Computed values

With GGA-PBEsol, we obtain for a (110)-oriented Au<sub>3</sub>Cu<sub>2</sub>Ge surface (space group P4/mmm, no. 123) (8.8 Å film) (remark: doubtful) a DOS within ~0.2 eV of E<sub>F</sub> of 0.270 states/eV per atom.